## Mg3TiAu4 (Pmmm)
r2SCAN results
DOS at EF: 0.38 per eV per atom